formula	symmetry	system	method	remark	result
trigonal Al5GaN6	P3m1, #156	carbon dopant on a nitrogen site (site 5 of 6), 16.7% C	LDA	doubtful	net spin magnetisation per cell 0.202 Bohr magnetons; maximum site-projected spin moment 0.137 Bohr magnetons
tetragonal Ga3NiLa (100) surface	I-4m2, #119	6.3 Å film	r2SCAN	-	E_surf 1.13 J m⁻²